Computed values

r²SCAN gives Br4KNaTl2 in No. 10 a mean atomic volume of 34 Å³ per atom.